Crystal, Symmetry, Case, Functional, Remark, Result, measured
Be₃CdO₄, I4̄2m, -, GGA-PBE, doubtful, hole mass (harmonic mean over directions) 2.578 m_e, -
Ni₃Al (trinickel aluminide), Fm3̄m, pressurized to 3 GPa, GGA-PBEsol, -, lattice constant a 5.569 Å; density 7.808 g/cm³; mean distance to the nearest neighbour 2.412 Å; shortest distance from Al to its first shell of neighbours 2.412 Å; longest distance from Al to its first shell of neighbours 2.412 Å; change in volume -1.446 %, Ni3Al (Pm-3m) at ambient pressure: density 7.5 g/cm³